Computed values

## pristine p(2×2)-reconstructed Ge(100) with buckled dimers, surface Ge atom (bonded to 2 Ge, and to 2 O of the adsorbate; 0.6 Å below the adsorbate-free surface's top heavy atom; one of 2 alike) beside reacted O3 (split into O (on Ge) and O2 (on Ge)), coverage 0.78 per nm²
r2SCAN on r2SCAN+rVV10 geometries results
remark: other products may be lower
ground-state q_Bader(Ge): 0.94 e
Bader atomic charge q(Ge) in the core-hole final state, hole charge counted: 0.91 e
spread of initial-state Ge 3d5/2 binding-energy shifts over like sites (maximum minus minimum): 0.07 eV